DFT results

HSE06 predicts that Ge4Se3S in P-1 has a theoretical Eg (direct) of 1.47 eV.